Q: What does transition-state theory on optB88-vdW//r²SCAN+rVV10 give for the reaction O-H* + MoO2Cl2 → O-MoO2Cl* + HCl at a full inhibitor layer of butyl(dimethylamino)dimethylsilane (bound by SiMe2(nBu)(NMe2) + H* → SiC6H15* + C2H7N; 2.7 per nm²), less one molecule per cell, on a-Al$_2$O$_3$ (7.2 OH/nm²) (1.11 nm² cell, gas at 10 Pa) (remark: not checked against measurements; one patch of a glass that a learned potential made; the reference layer relaxed to a lower form; the slab has a lower form; with estimated vibrations)?
A: The Arrhenius E$_a$ of the reaction from the adsorbed state at 400 °C is 0.85 eV, the base-10 logarithm of the unimolecular rate constant from the adsorbed state in s⁻¹ at 400 °C is 6.8, the log10 of the reverse rate constant in s⁻¹ at 400 °C is 9.0 and the base-10 logarithm of the reactive sticking coefficient, 400 °C is -4.2.

Task: estimate the transition-state theory on HSE06-D3(BJ)//r²SCAN+rVV10 result for the reaction N-H* + HfCl4 → N-HfCl3* + HCl on (101) face of α-cristobalite (SiO$_2$) bearing 4.9 NH$_2$ groups per square nanometer (1.63 nm² cell, gas at 10 Pa) (remark: r2SCAN+rVV10 missed its lab check on sticking probabilities; the slab has a lower form; the surface is metastable, as it has a lower form).
Answer: Arrhenius E$_a$ of the reaction from the adsorbed state at 250 °C 1.06 eV, base-10 logarithm of the unimolecular rate constant from the adsorbed state in s⁻¹ at 250 °C 1.3, log10 of the reverse rate constant in s⁻¹ at 250 °C 11.5 and base-10 logarithm of the reactive sticking coefficient, 250 °C -0.3

Q: What does transition-state theory on r²SCAN+rVV10 give for the reaction aniline → NHPh* + H* (by N-H scission, opening one of the surface's Si-Si bonds) on (2×1)-reconstructed Si(100) with each dimer capped by one OH and one H (OH groups all on the same side of the row) (1.18 nm² cell, gas at 10 Pa) (remark: this method missed its lab check on sticking probabilities; the saddle covers only part of the step)?
A: The Arrhenius E$_a$ of the reaction from the adsorbed state at 250 °C is 1.26 eV, the log10 of the attempt frequency for reaction from the adsorbed state in s⁻¹ at 250 °C is 12.9, the base-10 logarithm of the unimolecular rate constant from the adsorbed state in s⁻¹ at 250 °C is 0.7, the log10 of the reverse rate constant in s⁻¹ at 250 °C is -1.0 and the log10 of the forward rate per site in s⁻¹ at 250 °C, ignoring the reverse reaction is -6.3.

Q: What does transition-state theory on optB88-vdW//r²SCAN+rVV10 give for the reaction O-H* + MoCl5 → O-MoCl4* + HCl at a full inhibitor layer of ethanol (bound by EtOH + OH* → C2H5O* + H2O; 5.9 per nm²) on a-HfO$_2$ (6.7 OH/nm²) (1.19 nm² cell, gas at 10 Pa) (remark: not checked against measurements; from a constrained structure, not a true saddle; one patch of a glass that a learned potential made; with estimated vibrations)?
A: The Arrhenius E$_a$ of the reaction from the adsorbed state at 400 °C is 1.05 eV, the base-10 logarithm of the unimolecular rate constant from the adsorbed state in s⁻¹ at 400 °C is 2.9 and the base-10 logarithm of the reactive sticking coefficient, 400 °C is -8.0.

Q: What does transition-state theory on optB88-vdW//r²SCAN+rVV10 give for the reaction [C5H7O2]* + Mo(MeCp)(CO)2(NO) → [C5H7O2]Mo(MeCp)(CO)(NO)* + CO (Mo(MeCp)(CO)2(NO) = dicarbonyl(methylcyclopentadienyl)(nitrosyl)molybdenum) at a full inhibitor layer of acetylacetone (enol) (bound by Hacac + NH2* → C5H7O2* + NH3; 3.4 per nm²), less one molecule per cell, on amorphous Si$_3$N$_4$ with surface densities of 4.3 NH$_2$ and 4.3 NH per nm² (1.16 nm² cell, gas at 10 Pa) (remark: not checked against measurements; an unconfirmed saddle; its edge-sharing tetrahedra may be unusually reactive; one patch of a glass that a learned potential made; the slab has a lower form; with estimated vibrations)?
A: The Arrhenius E$_a$ of the reaction from the adsorbed state at 250 °C is 1.67 eV, the base-10 logarithm of the unimolecular rate constant from the adsorbed state in s⁻¹ at 250 °C is -3.0, the log10 of the reverse rate constant in s⁻¹ at 250 °C is 5.4 and the base-10 logarithm of the reactive sticking coefficient, 250 °C is -12.0.

Q: What does transition-state theory on r²SCAN+rVV10 give for the reaction Hf(NMe2)4 → C8H23HfN4* + H* (by C-H scission; Hf(NMe2)4 = tetrakis(dimethylamido)hafnium) at a full inhibitor layer of acetylacetone (enol) (bound by Hacac → C5H7O2* + ½ H2; 2.7 per nm²), less one molecule per cell, on bare (110) face of tungsten (1.48 nm² cell, gas at 10 Pa) (remark: not checked against measurements; with estimated vibrations)?
A: The Arrhenius E$_a$ of the reaction from the adsorbed state at 250 °C is 0.21 eV, the log10 of the attempt frequency for reaction from the adsorbed state in s⁻¹ at 250 °C is 8.5, the base-10 logarithm of the unimolecular rate constant from the adsorbed state in s⁻¹ at 250 °C is 6.5, the log10 of the reverse rate constant in s⁻¹ at 250 °C is 3.4 and the base-10 logarithm of the reactive sticking coefficient, 250 °C is -4.8.

Task: estimate the transition-state theory on HSE06-D3(BJ)//r²SCAN+rVV10 result for the reaction [C2H5O]* + HfCl4 → Cl* + [C2H5O]HfCl3 at a full inhibitor layer of ethanol (bound by EtOH + OH* → C2H5O* + H2O; 4.7 per nm²) on a-Ta$_2$O$_5$ (4.7 OH/nm²) (1.27 nm² cell, gas at 10 Pa) (remark: not checked against measurements; from a constrained structure, not a true saddle; one patch of a glass that a learned potential made; the products lie above the transition state; the slab has a lower form; the top may be a constrained point on the way into the layer; with estimated vibrations).
Answer: Arrhenius E$_a$ of the reaction from the adsorbed state at 250 °C 0.17 eV, base-10 logarithm of the unimolecular rate constant from the adsorbed state in s⁻¹ at 250 °C 10.4 and base-10 logarithm of the reactive sticking coefficient, 250 °C -1.7

Task: estimate the transition-state theory on rev-vdW-DF2//r²SCAN+rVV10 result for the reaction N-H* + MoOCl4 → N-MoOCl3* + HCl on AlN(0001) with 75% of the surface Al atoms bearing NH$_2$ and 25% bearing NH$_3$ (1.00 nm² cell, gas at 10 Pa) (remark: this method missed its lab check on sticking probabilities; an electron probably moves on adsorption; other bonds change too; the adsorbed molecule is an ion; the polar slab has an unscreened field).
Answer: Arrhenius E$_a$ of the reaction from the adsorbed state at 250 °C 0.66 eV and base-10 logarithm of the unimolecular rate constant from the adsorbed state in s⁻¹ at 250 °C 5.3

Q: What does transition-state theory on r²SCAN+rVV10 give for the reaction HfCl4 → HfCl3* + Cl* at a full inhibitor layer of trimethoxy(propyl)silane (bound by Si(nPr)(OMe)3 → SiC6H15O3* + ½ H2; 1.9 per nm²) on bare Ru(0001) (1.57 nm² cell, gas at 10 Pa) (remark: not checked against measurements; from a constrained structure, not a true saddle; the inhibitors move aside, over an unknown barrier; the top may be a constrained point on the way into the layer; with estimated vibrations)?
A: The Arrhenius E$_a$ of the reaction from the adsorbed state at 250 °C is 0.66 eV, the log10 of the attempt frequency for reaction from the adsorbed state in s⁻¹ at 250 °C is 13.5, the base-10 logarithm of the unimolecular rate constant from the adsorbed state in s⁻¹ at 250 °C is 7.1, the log10 of the reverse rate constant in s⁻¹ at 250 °C is -4.4 and the base-10 logarithm of the reactive sticking coefficient, 250 °C is -1.6.

Task: estimate the transition-state theory on r²SCAN+rVV10 result for the reaction MoCl5 → MoCl4* + Cl* at a full inhibitor layer of 3-hexyne (bound by hexyne → C6H9* + ½ H2; 3.3 per nm²), less one molecule per cell, on bare (110) face of molybdenum (1.54 nm² cell, gas at 10 Pa) (remark: not checked against measurements; an unconfirmed saddle; with estimated vibrations).
Answer: Arrhenius E$_a$ of the reaction from the adsorbed state at 400 °C 0.49 eV, log10 of the attempt frequency for reaction from the adsorbed state in s⁻¹ at 400 °C 13.2, base-10 logarithm of the unimolecular rate constant from the adsorbed state in s⁻¹ at 400 °C 9.6 and log10 of the forward rate per site in s⁻¹ at 400 °C, ignoring the reverse reaction 4.1

Task: estimate the transition-state theory on optB88-vdW//r²SCAN+rVV10 result for the reaction Ru(tmm)(CO)3 → Ru(tmm)(CO)2* + CO* (Ru(tmm)(CO)3 = tricarbonyl(trimethylenemethane)ruthenium) at a full inhibitor layer of butanethiol (bound by BuSH → C4H9S* + ½ H2; 5.6 per nm²), less one molecule per cell, on clean TiN(100) (1.78 nm² cell, gas at 10 Pa) (remark: not checked against measurements; a structure isn't fully relaxed; an upper limit; from a constrained structure, not a true saddle; the inhibitors move aside, over an unknown barrier; the reference layer relaxed to a lower form; the true top may be higher; with estimated vibrations).
Answer: Arrhenius E$_a$ of the reaction from the adsorbed state at 250 °C 2.67 eV, base-10 logarithm of the unimolecular rate constant from the adsorbed state in s⁻¹ at 250 °C -14.4 and base-10 logarithm of the reactive sticking coefficient, 250 °C -27.2

Task: estimate the transition-state theory on rev-vdW-DF2//r²SCAN+rVV10 result for the reaction O-H* + MoO2Cl2 → O-MoO2Cl* + HCl at a full inhibitor layer of butylphosphonic acid (bound by BuPO3H2 + OH* → PC4H10O3* + H2O; 3.4 per nm²), less one molecule per cell, on amorphous TiO2 with 4.1 OH per nm² (1.46 nm² cell, gas at 10 Pa) (remark: not checked against measurements; a lower path may exist; an unconfirmed saddle; one patch of a glass that a learned potential made; the reference layer relaxed to a lower form; with estimated vibrations).
Answer: Arrhenius E$_a$ of the reaction from the adsorbed state at 400 °C 1.27 eV, base-10 logarithm of the unimolecular rate constant from the adsorbed state in s⁻¹ at 400 °C 3.7 and base-10 logarithm of the reactive sticking coefficient, 400 °C -9.6